DFT results

Within r2SCAN+rVV10, KTl$_{3}$Sb$_{2}$Se$_{6}$ in C2/m is found to have a field gradient Vzz (K) of -2.08 ×10²¹ V/m², a field gradient's asymmetry (K) of 0.43, a quadrupole coupling size (K) of 3.03 MHz, a highest NQR line (K) of 1.56 MHz, a field gradient Vzz (Sb) of -11.7 ×10²¹ V/m² and a field gradient's asymmetry (Sb) of 0.07.